{"formula": "chalcopyrite CuGaTe2", "sg": "I-42d", "xc": "GGA-PBEsol", "E_form [eV per atom]": -0.3, "observed": "formation enthalpy = -168.2 kJ/mol"}